Computed values

PBEsol ΔSCF on r2SCAN+rVV10 geometries gives a Si atom (in ClSi; bonded to Cl, and to 3 O of the surface) of the adsorbed product of the step O-H* + (O)2SiCl2* → (O)3SiCl* + HCl (earlier: SiCl4 binds at O-H and loses Cl as HCl, then the grafted group loses Cl as HCl to another O-H) on amorphous SiO₂ with a surface OH density of 4.1 nm⁻² (0.69 nm⁻² coverage) (remark: its lab check passed, but had no case like this; one small patch, and a learned potential made the glass; the surface is metastable, as it has a lower form; the product may have lower forms) a binding energy Eb of the silicon 2p3/2 level with respect to the vacuum level of the surface without adsorbates (calibrated to one measured line) of 108.93 eV and a binding energy offset of the silicon 2p3/2 photoemission peak from the substrate's own peak of 0.34 eV.